Compound, Symmetry, System, Functional, Remark, Result
Rh, Fm-3m, "in shear on (001) along [110], other stresses relaxed", DFT (PBEsol), past the first instability in r2SCAN, true shear stress (at 14% shear strain) 23.4 GPa; true shear stress (at 17.5% shear strain) 25.3 GPa; true shear stress (at 18.7% shear strain) 25.6 GPa; true shear stress (at 21% shear strain) 25.0 GPa; true shear stress (at 24.5% shear strain) 22.6 GPa
InN, "P63mc, No. 186", "wurtzite structure, in shear on (0001) along [2-1-10], other stresses relaxed", RPBE, -, true shear stress (at 21% shear strain) 7.88 GPa; true shear stress (at 24.5% shear strain) 8.45 GPa; true shear stress (at 28% shear strain) 8.67 GPa; true shear stress (at 31.5% shear strain) 8.45 GPa
HfSi2, Cmcm, "C49 structure, axes c < a < b, in shear on (100) along [001], other stresses relaxed", r2SCAN meta-GGA, -, true shear stress (at 1.4% shear strain) 1.80 GPa; true shear stress (at 3.5% shear strain) 4.45 GPa; true shear stress (at 7% shear strain) 8.62 GPa; true shear stress (at 10.5% shear strain) 12.3 GPa
NiSi2, "Fm-3m, No. 225", "fluorite-type structure, in shear on (001) along [110], other stresses relaxed", r2SCAN meta-GGA, -, true shear stress (at 1.4% shear strain) 1.41 GPa; true shear stress (at 3.5% shear strain) 3.32 GPa; true shear stress (at 7% shear strain) 5.93 GPa; true shear stress (at 10.5% shear strain) 8.25 GPa; true shear stress (at 14% shear strain) 10.3 GPa; true shear stress (at 17.5% shear strain) 12.6 GPa
SiO2, "P41212, No. 92", "α-cristobalite structure, in shear on (010) along [100], other stresses relaxed", DFT (PBEsol), -, true shear stress (at 42% shear strain) 10.7 GPa; true shear stress (at 45.5% shear strain) 12.0 GPa; true shear stress (at 49% shear strain) 13.4 GPa; true shear stress (at 52.5% shear strain) 14.8 GPa
ZnS, "F-43m, No. 216", "in shear on (111) along [11-2], other stresses relaxed", r2SCAN meta-GGA, -, true shear stress (at 42% shear strain) 5.52 GPa; true shear stress (at 45.5% shear strain) 5.77 GPa; true shear stress (at 49% shear strain) 5.99 GPa; true shear stress (at 52.5% shear strain) 6.09 GPa; true shear stress (at 56% shear strain) 6.04 GPa; true shear stress (at 59.5% shear strain) 5.58 GPa
RuSi, "Pm-3m, No. 221", "in shear on (110) along [001], other stresses relaxed", r2SCAN meta-GGA, past the first instability in r2SCAN, true shear stress (at 14% shear strain) 12.8 GPa; true shear stress (at 17.5% shear strain) 15.1 GPa; true shear stress (at 21% shear strain) 16.4 GPa; true shear stress (at 24.5% shear strain) 17.0 GPa; true shear stress (at 28% shear strain) 17.1 GPa; true shear stress (at 31.5% shear strain) 17.0 GPa
Ni, Fm-3m, "in shear on (110) along [001], other stresses relaxed", RPBE, -, true shear stress (at 1.4% shear strain) 1.67 GPa; true shear stress (at 3.5% shear strain) 4.18 GPa; true shear stress (at 7% shear strain) 8.29 GPa; true shear stress (at 10.5% shear strain) 12.2 GPa; true shear stress (at 14% shear strain) 15.7 GPa
Y2O3, "Ia-3, No. 206", "bixbyite-type structure, in shear on (011) along [100], other stresses relaxed", RPBE, -, true shear stress (at 21% shear strain) 12.1 GPa; true shear stress (at 22% shear strain) 12.3 GPa; true shear stress (at 22.8% shear strain) 12.1 GPa; true shear stress (at 23.2% shear strain) 11.9 GPa; true shear stress (at 23.6% shear strain) 11.7 GPa; true shear stress (at 24.5% shear strain) 11.2 GPa
GaAs, F-43m, "ordered alloy with Si on 1 of 8 As sites, neutral Ga8As7Si cell of symmetry F-43m, in shear on (111) along [11-2], other stresses relaxed", DFT (PBEsol), -, true shear stress (at 21% shear strain) 4.37 GPa; true shear stress (at 24.5% shear strain) 4.73 GPa; true shear stress (at 28% shear strain) 4.94 GPa; true shear stress (at 29.8% shear strain) 4.97 GPa; true shear stress (at 31.5% shear strain) 4.94 GPa; true shear stress (at 35% shear strain) 4.73 GPa
InAs, F-43m, "in shear on (110) along [001], other stresses relaxed", RPBE, -, true shear stress (at 1.4% shear strain) 0.47 GPa; true shear stress (at 3.5% shear strain) 1.12 GPa; true shear stress (at 7% shear strain) 2.24 GPa; true shear stress (at 10.5% shear strain) 3.33 GPa; true shear stress (at 14% shear strain) 4.37 GPa; true shear stress (at 17.5% shear strain) 5.31 GPa
Ru, "P63/mmc, No. 194", "in shear on (10-11) along [-12-10], other stresses relaxed", RPBE, -, true shear stress (at 1.4% shear strain) 2.54 GPa; true shear stress (at 3.5% shear strain) 6.32 GPa; true shear stress (at 7% shear strain) 12.2 GPa; true shear stress (at 10.5% shear strain) 17.1 GPa